{"compound": "H_i defect in amorphous In-Ga oxide, cation ratio In:Ga = 1:2", "system": "180-atom sample no. 2, Fermi level at the conduction band minimum, against ½H2", "method": "DD-PBE0", "remark": "a learned potential made the glass; the activation energy is too high, to judge by measurements", "E_form,min + E_mig (long-range), charge +1 [eV]": 0.84}